Computed values

We ran isotropic Eliashberg theory in r2SCAN on Au4Sr3Ge4 [Immm, no. 71] and found that its r2SCAN-based critical temperature within the isotropic Migdal–Eliashberg formalism is 1.8 K.